polar orthorhombic (Pca21) Hf0.5Zr0.5O2, (101) film at 0% biaxial strain, one quasi-random Hf16Zr16O64 cell, single domain, axis 1 the long one and 3 along the polarization as counted from fluorite; GGA-PBEsol (remark: not checked against measurements); piezoelectric constant e33: -1.44 C/m²; piezoelectric constant e31: -1.53 C/m²; piezoelectric constant e32: -1.58 C/m²; piezoelectric constant e15: -0.24 C/m²; piezoelectric constant e24: 0.73 C/m²
wurtzite Zn0.67Mg0.33O:Na (4.17% of cation sites) with compensating O vacancies (2.08% of O sites), single-domain, fully relaxed Zn30Mg16Na2O47 supercell, one special quasi-random structure; HSE (remark: not checked against measurements); piezoelectric constant e33: 1.38 C/m²; piezoelectric constant e31: -0.53 C/m²; piezoelectric constant e15: -0.40 C/m²; piezoelectric constant e31,f of a clamped film: -1.26 C/m²
boron-doped wurtzite AlN (8.33% of cation sites), (0001) layer biaxially strained by -3%, one quasi-random Al44B4N48 structure, one polar domain; r2SCAN+rVV10 (remark: not checked against measurements); piezoelectric constant e33: 0.70 C/m²; piezoelectric constant e31: -0.73 C/m²; piezoelectric constant e15: -0.50 C/m²; piezoelectric constant e31,f of a clamped film: -0.91 C/m²
O-deficient orthorhombic Pca2_1 Hf0.25Zr0.75O2 with uncompensated vacancies on 6.25% of the O sites, zero stress, single Zr24Hf8O60 SQS, single domain, axis 1 ∥ long axis, axis 3 ∥ P (fluorite reference); GGA-PBEsol (remark: not checked against measurements); piezoelectric constant e33: -2.06 C/m²; piezoelectric constant e31: -1.25 C/m²; piezoelectric constant e32: -1.63 C/m²; piezoelectric constant e15: -0.22 C/m²; piezoelectric constant e24: 0.68 C/m²
polar Pca2₁ phase of HfO2 with 6.25 cat.% Gd and compensating vacancies on 1.56% of O sites, (111)-oriented film, ε = +3% (biaxial), one Hf30Gd2O63 special quasirandom structure, monodomain, x1 along the long cell axis, x3 along P referenced to fluorite; r²SCAN (remark: not checked against measurements; functionals disagree widely); piezoelectric constant e33: -3.13 C/m²
dysprosium-doped wurtzite AlN (8.33% of cation sites), single-domain, fully relaxed Al44Dy4N48 supercell, one special quasi-random structure; DFT-LDA (remark: not checked against measurements); piezoelectric constant e33: 1.81 C/m²; piezoelectric constant e31: -0.71 C/m²; piezoelectric constant e15: -0.37 C/m²; piezoelectric constant e31,f of a clamped film: -1.40 C/m²
polar Pca2₁ phase of HfO2 with 3.12 cat.% Ba and compensating vacancies on 1.56% of O sites, (111)-oriented film, ε = 0% (biaxial), one Hf31BaO63 special quasirandom structure, monodomain, x1 along the long cell axis, x3 along P referenced to fluorite; DFT-LDA (remark: not checked against measurements); piezoelectric constant e33: -1.55 C/m²; piezoelectric constant e31: -1.27 C/m²; piezoelectric constant e32: -1.54 C/m²; piezoelectric constant e15: -0.17 C/m²; piezoelectric constant e24: 0.62 C/m²
noncentrosymmetric orthorhombic Pca2₁ polymorph of HfO2, coherently strained (111) film, +3% biaxial, single ferroelectric domain, 1-axis long, 3-axis parallel to the fluorite-referenced polarization; r²SCAN (remark: not checked against measurements); piezoelectric constant e33: -2.23 C/m²; piezoelectric constant e31: -4.80 C/m²; piezoelectric constant e32: -2.51 C/m²; piezoelectric constant e15: -0.82 C/m²; piezoelectric constant e24: 0.56 C/m²
yttrium-doped wurtzite AlN (33.3% of cation sites), (0001) layer biaxially strained by 0%, one quasi-random Al32Y16N48 structure, one polar domain; DFT-LDA (remark: not checked against measurements); piezoelectric constant e33: 2.31 C/m²; piezoelectric constant e31: -0.86 C/m²; piezoelectric constant e15: -0.44 C/m²; piezoelectric constant e31,f of a clamped film: -2.21 C/m²
wurtzite-type Al0.75Sc0.25N doped with silicon on 4.17% of the cation sites and carbon on 4.17% of the anion sites, single-domain, fully relaxed Al34Sc12Si2C2N46 supercell, one special quasi-random structure; r²SCAN (remark: not checked against measurements); piezoelectric constant e33: 2.32 C/m²; piezoelectric constant e31: -0.71 C/m²; piezoelectric constant e15: -0.24 C/m²; piezoelectric constant e31,f of a clamped film: -1.91 C/m²
lutetium-doped wurtzite GaN (8.33% of cation sites), (0001) layer biaxially strained by +3%, one quasi-random Ga44Lu4N48 structure, one polar domain; r²SCAN (remark: not checked against measurements); piezoelectric constant e33: 1.48 C/m²; piezoelectric constant e31: -0.20 C/m²; piezoelectric constant e15: -0.10 C/m²; piezoelectric constant e31,f of a clamped film: -0.68 C/m²
Zn/Hf co-substituted wurtzite AlN with cation-site fractions of 16.7% Zn and 16.7% Hf, (0001) layer biaxially strained by +2%, one quasi-random Al32Zn8Hf8N48 structure, one polar domain; r²SCAN (remark: not checked against measurements); piezoelectric constant e33: 2.63 C/m²; piezoelectric constant e31: -0.50 C/m²; piezoelectric constant e15: -0.15 C/m²; piezoelectric constant e31,f of a clamped film: -1.90 C/m²